Calculated properties

Crystal	Space group	Case	Functional	Remark	Result
SiO adsorbed on Mo(110)	-	-	detailed balance with unit sticking on rev-vdW-DF2	this method missed its lab check on binding energies	log10(k_d/s⁻¹) for desorption at 200 °C -18.5; log10(k_d/s⁻¹) for desorption at 300 °C -12.5; log10(k_d/s⁻¹) for desorption at 400 °C -8.2
RuAl	Pm-3m	free-standing 2.32 nm thick (110) film, 11 atomic layers, 300 K, current along [001]	DFT-r2SCAN	not checked against measurements; magnetic here, unlike the bulk, perhaps spuriously; functionals differ widely on its moments	ballistic electrical conductance per unit transverse length 34.8 G₀/nm; ballistic conductance per unit cross-sectional area 1.16 ×10¹⁵ S/m²; per-area ballistic conductance ratio (G/A)/(G/A)_bulk 0.916; conductivity ratio σ/σ_bulk assuming equal, constant relaxation times 0.774; relative contribution of the majority spin channel to the total ballistic conductance 50 %